Simulation summary

According to hybrid DFT (HSE06), orthorhombic ordered LaCo2Si0.5Ge0.5N in Amm2 (collinear AFM, moments changing sign from one (010) plane to the next) (remark: doubtful: it includes the strain energy of another functional's geometry) has a ΔE vs. the FM-initialized calculation of 0.92 meV per Co atom.
At the DFT (r2SCAN) level, trigonal SrCuO6I in P-31c (biaxial ε∥ = -3%, (0001) plane) shows a lattice constant a of 4.990 angstrom, a cell length c of 11.06 angstrom, a ρ of 5.208 g/cm3, a mean NN distance of 1.949 angstrom, a minimum first-shell distance around Sr of 2.511 angstrom and a distance from Sr to its farthest first-shell neighbor of 2.511 angstrom.